With transition-state theory on RPBE, we obtain for an isolated Ir adatom on Al(111) (remark: the same calculation in r2SCAN+rVV10 missed its lab check on barriers; the adatom is metastable, as it's lower once it enters or rearranges the surface; the prefactor is assumed, and may be tenfold off) a rate per path of hopping in the easiest direction (25 °C) of 4.5e+09 s⁻¹, a rate per path of hopping in the easiest direction (100 °C) of 2.4e+10 s⁻¹, a rate per path of hopping in the easiest direction (250 °C) of 1.8e+11 s⁻¹ and a rate per path of hopping in the easiest direction (400 °C) of 5.7e+11 s⁻¹. With hybrid DFT (HSE06), we obtain for a Mn atom occupying a Ga lattice site (Mn(Ga)) in α-gallium nitride (remark: less sure for a partly filled d or f shell; the host's gap may be too narrow; this method missed its lab check) a transition level above valence band (+2/+1) of 0.46 eV, a transition level below conduction band (+2/+1) of 2.75 eV, a transition level above valence band (+1/0) of 0.88 eV, a transition level below conduction band (+1/0) of 2.33 eV, a transition level above valence band (0/-1) of 1.59 eV and a transition level below conduction band (0/-1) of 1.62 eV. As measured, GaN (P63mc) has a defect level above the valence band of 1.8 eV (for Mn, acceptor ionization energy) and a defect level below the conduction band of 1.9 eV (film, for Mn, acceptor, optical absorption threshold). With transition-state theory on HSE06-D3(BJ)//r2SCAN+rVV10, we obtain for the reaction O-H* + MoCl5 → O-MoCl4* + HCl at a full inhibitor layer of trimethoxy(propyl)silane (bound by Si(nPr)(OMe)3 + H* → SiC5H13O2* + CH4O; 2.3 per nm²) on hydroxylated monoclinic ZrO2(-111), with 4.5 bridging OH per nm² (1.33 nm² cell, gas at 10 Pa) (remark: not checked against measurements; a higher saddle may lie on the way; from a constrained structure, not a true saddle; with estimated vibrations) a log10 of the rate constant of the reaction from the adsorbed state in s⁻¹ (400 °C) of -9.7. With r2SCAN+rVV10, we obtain for a single Cu adatom on monolayer MoTe2 a distance to the nearest Te atom (at the easiest hop's saddle) of 2.51 Å, a height above the clean surface's outermost atom (at the easiest hop's saddle) of 1.73 Å, a Bader charge (at the easiest hop's saddle) of 0.12 e and a magnitude of its Hirshfeld spin moment (at the easiest hop's saddle) of 0.30 μB. With r2SCAN+rVV10, we obtain for the reaction SiH2Cl2(g) → SiH2Cl* + Cl* (dissociative adsorption) at neighbouring atoms of two dimers in one row (bare Si and bare Si) on H-terminated Si(001)-(2×1) except at the reaction site (2.36 nm² cell) a zero-point correction to the activation barrier (from the adsorbed state) of -0.01 eV, a zero-point correction to the transition-state energy (relative to the separated reactants) of 0.00 eV, a zero-point correction to the adsorption energy before reaction of 0.01 eV and a zero-point correction to the reaction energy (from the separated reactants to the product) of 0.02 eV. Calculations on an In atom (bonded to 5 O at 2.09 to 2.22 Å) in amorphous oxide with a metal composition of In:Ga:Zn = 2:1:2 (defect-free, quenched sample 1) with r2SCAN with semicore states (remark: such values missed their lab check, which had only other elements; a learned potential made the glass) yield a quadrupole coupling C_Q of ¹¹⁵In of 217 MHz. Calculations on a C atom (bonded to 3 H and C; 1.6 Å above the adsorbate-free surface's top heavy atom; one of 2 alike) of intact adsorbed GaEt3 on SiO2(101) (α-cristobalite, single SiOH: 4.9 nm⁻²) (coverage 0.61 per nm²) with r2SCAN ΔSCF on r2SCAN+rVV10 geometries (remark: its lab check passed, but had no case like this) yield a core-level C 1s binding energy (from the vacuum level of the adsorbate-free surface, calibrated to one measured line) of 289.38 eV. With PBE0-D3(BJ)//ωB97X-D3(BJ), we obtain for the product complex of the vapor-phase ligand redistribution RhCl(PF3)2 + Si2H6 → RhH(PF3)2 + SiH3SiH2Cl (singlet) (remark: not checked against measurements) an enthalpy at 298 K relative to the separated reactants of -154.8 kJ/mol. Calculations on molybdenum trifluoride in #167 with rev-vdW-DF2 (remark: has imaginary modes; open d shells are described poorly without a U; on a k-mesh that can miss the band edges) yield a theoretical band gap of 1.5 eV. Calculations on monoclinic (P21/c) ZrO2 with La on 6.25% of the cation sites and compensating vacancies on 1.56% of the O sites (clamped to the polar phase's (001) plane at -2% biaxial strain, in its own lowest orientation, one quasi-random Zr30La2O63 cell) with r2SCAN+rVV10 (remark: not checked against measurements) yield a mean static permittivity (at fixed strain) of 19.7, a static permittivity normal to the film (at fixed strain, with its long axis along the film's normal and its twofold axis in the film's plane) of 17.3, a mean optical permittivity of 4.91, a lowest principal static permittivity (at fixed strain) of 17.0, a middle principal static permittivity (at fixed strain) of 20.6 and a highest principal static permittivity (at fixed strain) of 21.5. Calculations on the gas-phase reaction MoF5 + SiH4 → MoHF4 + SiH3F with transition-state theory on ωB97M(2)//PBE0-D3(BJ) (remark: not checked against measurements) yield a log10 of the rate per molecule in s⁻¹ under 100 Pa of the co-reactant (200 °C) of -3.2, a log10 of the rate per molecule in s⁻¹ under 100 Pa of the co-reactant (300 °C) of -2.2 and a log10 of the rate per molecule in s⁻¹ under 100 Pa of the co-reactant (400 °C) of -1.5. Calculations on the reaction Ru(dmbd)(CO)3* → Ru(CO)3* + dmbd* on Ru(10-15) (dmbd: 2,3-dimethylbutadiene) with harmonic transition-state theory on rev-vdW-DF2 (remark: this method missed its lab check on barriers; the path may rise further; it probably has a faster way to split; only an estimate, as no saddle converged) yield a log10 of the forward rate constant in s⁻¹ (200 °C) of 4.6, a log10 of the forward rate constant in s⁻¹ (300 °C) of 6.2, a log10 of the forward rate constant in s⁻¹ (400 °C) of 7.4, a log10 of the backward rate constant in s⁻¹ (300 °C, per site at unit coverages) of -11.2 and a log10 of the reaction probability per collision from the gas (300 °C) of 0.0. Calculations on TlCu2Te2 in #139 (r2SCAN structure) with LAK + Boltzmann transport with a constant mean free path (remark: not checked against measurements) yield a transverse orbital magnetoresistance Δρ/ρ (averaged over three axes, with field times mean free path at 100 T nm) of 1.1 %, a transverse orbital magnetoresistance Δρ/ρ (averaged over three axes, with field times mean free path at 1000 T nm) of 42 %, a longitudinal orbital magnetoresistance Δρ/ρ (averaged over three axes, with field times mean free path at 100 T nm) of 0.77 % and a longitudinal orbital magnetoresistance Δρ/ρ (averaged over three axes, with field times mean free path at 1000 T nm) of 25 %. Calculations on the gas-phase reaction BH2(NEt2) → BH2(NHEt) + C2H4 with ωB97M-V//PBE0-D3(BJ) (remark: not checked against measurements) yield a reaction enthalpy at 298 K of 77.8 kJ/mol, a Gibbs energy of reaction at 298 K and 1 bar of 27 kJ/mol, a Gibbs energy of reaction at 500 K and 1 bar of -8 kJ/mol and a Gibbs energy of reaction at 700 K and 1 bar of -42 kJ/mol. Calculations on Au_5 on clean distorted-cubic TaN(100) (unreacted with the surface) with DFT (PBEsol) (remark: the same calculation in r2SCAN+rVV10 missed its lab check; the thin slab's layers came apart, and that gain counts as binding; a larger cell may hold a lower, longer shape; a soft, vacancy-free slab, unlike the real crystal) yield an energy of the heaped or upright form less the flat-lying form of 0.32 eV. With DFT (PBEsol), we obtain for the 4-formula-unit SrTiO3 perovskite supercell with 1 La substituted for Sr and 1 Al for Ti (lowest arrangement found, (111) film at 0% biaxial strain, space group P1) (remark: not checked against measurements; for one orientation of the dopants) a theoretical band gap of 2.0 eV. Calculations on the reaction OctPO3H2 → C8H18O3P* + H* (by C-H scission; OctPO3H2 = octylphosphonic acid) on bare W(110) surface (1.48 nm² cell) with optB88-vdW//r2SCAN+rVV10 (remark: not checked against measurements) yield a reaction energy (from the separated reactants to the adsorbed products, with the surface annealed) of -2.57 eV. With LAK, we obtain for Y2Ni12P7 in P-6 (r2SCAN structure) a ballistic conductance per area (across the (0001) plane) of 0.416 ×10¹⁵ S/m², a ballistic conductance per area (across the (10-10) plane) of 0.165 ×10¹⁵ S/m², a ballistic conductance per area (across the (11-20) plane) of 0.167 ×10¹⁵ S/m² and a ballistic conductance per area (across the (10-11) plane) of 0.388 ×10¹⁵ S/m². With ωB97X-D3(BJ), we obtain for the transition state of the gas-phase abstraction WH2Cp2 + H → WHCp2 + H2 (doublet path) a W-H distance (breaking bond) of 1.97 Å, a W-H Mayer bond order (breaking bond) of 0.29, a H-H distance (forming bond) of 0.84 Å and a H-H Mayer bond order (forming bond) of 0.67. With ωB97X-D3(BJ), we obtain for gaseous GeCl2(OMe) (name: dichloro(methoxo)germanium) a Hirshfeld spin population on the methoxo ligand of 0.14. Calculations on the reaction RuO4 → RuO3* + O* at a full inhibitor layer of acetylacetone (enol) (bound by Hacac → C5H7O2* + ½ H2; 2.7 per nm²) on bare Cu(111) (1.48 nm² cell) with rev-vdW-DF2//r2SCAN+rVV10 (remark: not checked against measurements; the inhibitors move aside, over an unknown barrier) yield a transition-state energy (relative to the separated reactants) of -2.26 eV, an activation barrier (from the adsorbed state) of 0.69 eV, a shift of the transition-state energy by the inhibitor (inhibited less uninhibited surface, each at its best site) of -0.47 eV and a reaction energy (from the separated reactants to the adsorbed products) of -2.37 eV. Calculations on the gas-phase reaction Zr(NEt2)4 + H2S → Zr(NEt2)3(SH) + HNEt2 with transition-state theory on r2SCAN-D4//PBE0-D3(BJ) (remark: not checked against measurements; the barrier from the reactants' complex may be much higher) yield a log10 of the rate per molecule in s⁻¹ under 100 Pa of the co-reactant (200 °C) of 2.1, a log10 of the rate per molecule in s⁻¹ under 100 Pa of the co-reactant (300 °C) of 1.9 and a log10 of the rate per molecule in s⁻¹ under 100 Pa of the co-reactant (400 °C) of 1.9. Calculations on the CoAl film grown by thermal ALD from successive Co(CH2CHCH2)(CO)3, Al(CH3)3 and H2 exposures, in that order, on Al/Co-terminated CoAl(110) (doses: 10 Pa for 2 s then 100 Pa for 10 s then 100 Pa for 10 s, with 5 s purges) with a mean-field microkinetic model on RPBE//rev-vdW-DF2 (worse than guessing on published processes) (remark: this model missed its lab check; growth from the precursor alone may be false; the model has no sink for the precursor's carbon, so any that stays limits growth; no growth of CoAl, with solid C favoured; that may be false, as this functional puts deposition too far uphill) yield a net Al growth per cycle (100 °C) of 0.00 atoms/nm² and a net Co growth per cycle (100 °C) of 0.00 atoms/nm². Calculations on the removal of one surface atom as GeH3(g) on Ge(100)-p(2×2) + 12.5 H/nm², adsorbed on the bare buckled-dimer surface (1.28 nm² cell) with RPBE//r2SCAN+rVV10 (remark: not checked against measurements; a rebuilt layer, which a real surface needn't reach; an upper bound) yield a removal energy (at the easiest site found, with any ligands taken from the surface) of 2.17 eV. With PBEsol on r2SCAN+rVV10 geometries, we obtain for a vacancy of O at the head-to-tail 90° domain wall on (011) in polar orthorhombic (Pca21) HfO2 (a twin that exchanges b and c, by the operation (a,c,b), charge 0, defect at (0.25, 0.75, 0.75) of the non-polar parent's cell, 3-fold O site, one defect per 74 Å² of wall) (remark: not checked against measurements; the wall slides freely from some places) a binding energy to the wall (positive if they attract) of 0.250 eV. Calculations on tetragonal Hf0.5Zr0.5O2:Al,Ta (P42/nmc, 3.12% Al and 3.12% Ta relative to all cations) (stress-free, one quasi-random Hf15Zr15AlTaO64 cell) with r2SCAN+rVV10 yield a volume per cation site of 33.21 Å³. With optB88-vdW//r2SCAN+rVV10, we obtain for the reaction HfCp2Cl2 → Hf(C5H5)2Cl* + Cl* (HfCp2Cl2 = dichlorobis(cyclopentadienyl)hafnium) on bare TiN(100) (1.16 nm² cell) (remark: r2SCAN+rVV10 missed its lab check on barriers) an activation barrier (from the adsorbed state) of 0.50 eV and a transition-state energy (relative to the separated reactants) of -0.74 eV. Calculations on oxygen vacancy near the Al2O3/Al0.25Ga0.75N(0001) interface (0.8 Å into the amorphous Al2O3 from interface 1, the Ga face, (0001), of Al0.25Ga0.75N against Al2O3, at a site bonded to 2 Al + 1 Ga) with hybrid DFT (HSE06) (remark: one site in one model; this method missed its lab check) yield an isotropic Ga-69 hyperfine coupling of the atom with the most spin (charge state +1) of 1523.0 MHz. Calculations on the reaction ZnBr* + F* + SiBr4(g) → ZnBr2* + SiFBr3(g) at a top Zn atom (originally bonded to 4 F and 1 O) on fluorinated wurtzite ZnO(10-10), with 11.9 F per nm² (1.34 nm² cell) with RPBE//r2SCAN+rVV10 (remark: not checked against measurements; a state may be metastable; the surface is metastable, as it has a lower form) yield a reaction energy of the ligand's uptake of -0.82 eV. With harmonic transition-state theory on RPBE//rev-vdW-DF2, we obtain for the reaction Ti(CH3CH(CH3)O)3* → Ti(CH3CH(CH3)O)2* + CH3CH(CH3)O* on Al-terminated γ-TiAl(110) (remark: may include the slab's own magnetism; the program warned about an electronic state) a log10 of the forward rate constant in s⁻¹ (200 °C) of 2.3, a log10 of the forward rate constant in s⁻¹ (300 °C) of 4.0, a log10 of the forward rate constant in s⁻¹ (400 °C) of 5.2 and a log10 of the backward rate constant in s⁻¹ (300 °C, per site at unit coverages) of 8.2. Calculations on an In atom (bonded to 6 O; 3.96 Å from the defect) at an O vacancy (charge 0; the missing O was bonded to 1 In, 1 Ga and 2 Zn; nearest metals Zn at 2.1 Å, Ga at 2.2 Å, In at 2.3 Å, Zn at 2.4 Å and Zn at 3.0 Å) in amorphous InGaZnO4 of low density (4.75 g/cm³) with DFT (r2SCAN) (remark: such values missed their lab check, which had only other elements; a learned potential made the glass) yield a quadrupole coupling C_Q of ¹¹⁵In of 159 MHz and a field-gradient asymmetry η of 0.83. Calculations on Si–Si bond scission in Si(OH)3-SiH3 (Si cluster model) by aqueous F⁻ in the presence of NH4⁺ (3 further explicit waters, etchant at 1 mol/L, its parts already together, an alternative to the lowest path found, associative path) with LC-ωPBE-D3(BJ)/SMD//B3LYP-D4 (remark: this method missed its lab check) yield a Gibbs energy barrier at 25 °C (largest rise from the reactants or any minimum reached first) of 79.8 kJ/mol.